Within PBEsol on HSE06 geometries, the C-S pair (C_O–S_O) in monoclinic HfO2 (charge +1, spin 1/2, on the O site with 3 Hf at a mean 2.08 Å and the O site with 3 Hf at a mean 2.08 Å, about C1 symmetry, nucleus: Hf with 6 O at 2.04 to 2.23 Å and 1 C at 2.37 Å, 2.37 Å from the atom with the most spin) is found to have an atomic spin population (Voronoi partitioning) of 0.041 electrons.